{"compound": "ReS3SeW", "space_group": "Cm", "system": "2D slab, 1-layer slab", "method": "r2SCAN meta-GGA", "remark": "doubtful: it includes the strain energy of another functional's geometry", "ΔH_f [eV per atom]": -0.6}